Calculated properties

bare Co(0001), surface Co atom (bonded to 9 Co, and to Hf of the adsorbate; 0.1 Å below the adsorbate-free surface's top heavy atom; one of 2 alike) beside intact adsorbed HfF4, coverage 1.19 per nm² by PBEsol ΔSCF on r2SCAN+rVV10 geometries (remark: its lab check passed, but had no case like this; its calibration, in a metal, may not carry over; about the mean of a spin-split line) → Co 2p3/2 binding energy (referenced to the Fermi level, calibrated to one measured line) 778.19 eV